Calculated properties

Crystal & Case & Functional & Remark & Segregation energy from a substitutional site in bulk Al (negative if bound) [eV] \\
\hline
Ga at the Al/TiN coincidence phase boundary with (111) planes facing each other and Ti-terminated TiN & substituting on the most compressed Al site, one solute atom per 0.90 nm², matched at 13:12 surface cells, rotated by 16.1°, TiN strained by -1.7% and -1.7% & r2SCAN & not checked against measurements; an idealized interface, with no sites tried inside the TiN & -0.07 \\